Simulation summary

compound; symmetry; theory; shear modulus (VRH average) [GPa]; Hill-averaged Young's modulus [GPa]; elastic stiffness coefficient c11 [GPa]; elastic stiffness coefficient c12 [GPa]; elastic stiffness coefficient c13 [GPa]; elastic stiffness coefficient c33 [GPa]
TaTi2AlB; P4/mmm; PET-MAD-S 1.6 (machine-learned potential); 91.63; 231.0; 302.4; 78.46; 76.81; 384.1